Tl3NiMn2Cl9 in P-3m1, #164 by r2SCAN+U → energy above hull 20 meV/atom, density 4.99 g/cm³, formation energy with spin-orbit coupling -1.299 eV/atom